Calculated properties

At the PBE level, orthorhombic TaNbP₂ [Pmm2, #25] shows a density of 8.729 g/cm³, a mean distance to the nearest neighbour of 2.542 Å, a lattice constant a of 3.325 Å, a lattice constant b of 3.336 Å, a lattice constant c of 5.759 Å and a mean distance from the P site to its 6 nearest neighbours of 2.543 Å.

At the SevenNet-0 (machine-learned potential) level, hexagonal ZrWN₂ [P6̄m2, #187] shows a formation energy of -0.86 eV/atom.

According to HSE06, tetragonal SrMgS₂ [P4/mmm, #123] has a computed smallest direct gap of 2.522 eV.

According to HSE06, cubic tungsten trisulfide [Pm3̄m, #221] has a computed band gap of 0.00 eV.

At the PBE+D3(BJ) level, rhombohedral Al₂InGaO₆ [R3, #146] (under 6 GPa pressure) shows a computed band gap of 3.51 eV.

According to PBEsol, monoclinic TaVS₅ [Pm, #6] has a density of states within about 0.2 eV of the Fermi level of 0.499 states/eV per atom.

At the PBEsol level, tetragonal K₂CdHgCl₆ [P4/mmm, #123] (remark: without LO-TO splitting) shows a highest zone-center phonon frequency of 255 cm-1.

According to PBE, monoclinic PtNi₃Ge₄ [Pm, #6] (+1.5% biaxial strain parallel to (001)) has a lattice constant a of 5.549 Å, a lattice constant b of 3.614 Å, a lattice constant c of 5.869 Å, a density of 9.336 g/cm³, a mean distance to the nearest neighbour of 2.401 Å and a shortest distance from Ge to its first shell of neighbours of 2.341 Å.